First-principles data

Experimentally, ZrF4 (C2/c) has a density of 4.6 g/cm³ (289 K). We ran r2SCAN meta-GGA on ZrF4 (P-1) and found that its shear modulus is 39.5 GPa, its Young's modulus is 101 GPa, its Poisson ratio is 0.28, its density is 4.48 g/cm³, its hydrostatic bulk modulus is 67.4 GPa and its universal anisotropy index is 2.9.

When Nb8Al (Fmmm, No. 69) is calculated with r2SCAN meta-GGA, the colour CIELAB (L*) is 82, the colour CIELAB (a*) is 2, the colour CIELAB (b*) is 8 and the colour CIELAB (C*) is 8.

We ran r2SCAN meta-GGA on Pd14PtSe (Amm2, No. 38) and found that its volume is 15 Å³/atom.

We ran r2SCAN+U on Pu4ZrO10 (R-3m, No. 166) and found that its mean Bader charge (Pu) is 2.51 e, its mean Bader charge (Zr) is 2.71 e and its mean Bader charge (O) is -1.28 e.

We ran r2SCAN meta-GGA on CaAu4Sn12 (Im-3, No. 204) and found that its states at Fermi level with spin-orbit coupling is 0.37 per eV per atom.

We ran r2SCAN+rVV10 on SrMgBi2 (I4/mmm) and found that its elastic constant (C11) is 84.3 GPa, its elastic constant (C12) is 26.3 GPa, its elastic constant (C13) is 16.3 GPa, its elastic constant (C33) is 52.0 GPa, its elastic constant (C44) is 23.3 GPa and its elastic constant (C66) is 32.8 GPa.

When Hf2ON2 (P1, No. 1) is calculated with r2SCAN meta-GGA, the elastic constant (C44) is 110 GPa, the elastic constant (C55) is 106 GPa, the elastic constant (C66) is 107 GPa, the elastic constant (C14) is 2.4 GPa, the elastic constant (C15) is 0.2 GPa and the elastic constant (C16) is -1.2 GPa.

We ran r2SCAN+rVV10 on PaAsS4 (C2) and found that its nearest neighbours (As–S) is 2.29 Å and its nearest neighbours (Pa–S) is 2.62 Å.

We ran r2SCAN shifted to the HSE06 gap on Sr2TcO4 (I4/mmm) and found that its refractive index at long wavelengths is 2.22, its electronic permittivity is 4.94, its refractive index at 589 nm is 2.36, its birefringence at long wavelengths is 0.192, its birefringence at 589 nm is 0.307 and its Abbe number is 9.8.

When Sc3PtN (Pm-3m, No. 221) is calculated with r2SCAN meta-GGA, the unscreened plasma energy of free electrons is 3.55 eV, the lowest plasmon is 12.33 eV, the sunlight absorbed by an opaque piece is 54 %, the daylight through a 10 nm film is 39 % and the mean interband ε2 from 800 to 2500 nm is 22.

When CaCoF5 (C2/m, No. 12) is calculated with r2SCAN+U, the electron mass (normal to the bc plane) is 35 m_e.

We ran HSE06 hybrid DFT on CsYCu2Sb2 (P-3m1) and found that its calculated band gap is 0.0 eV.

When Ca2Rh3PdSn4 (P-4m2) is calculated with r2SCAN meta-GGA (remark: metallic, and in good metals electrons carry most of the heat), the bulk over shear modulus is 7.81, the longitudinal sound speed is 3.89 km/s, the transverse sound speed is 1.29 km/s, the mean sound speed is 1.47 km/s, the Debye temperature is 157 K and the minimum lattice thermal conductivity is 0.46 W/(m K).

We ran r2SCAN meta-GGA on WMo2Cr (P4mm, No. 99) and found that its energy of formation is 0.1 eV/atom.

When Ni5Ge (Cmmm, No. 65) is calculated with r2SCAN meta-GGA, the states at the Fermi level is 0.83 per eV per atom.

We ran r2SCAN meta-GGA on InSbS4 (Imma) and found that its bulk modulus is 41 GPa.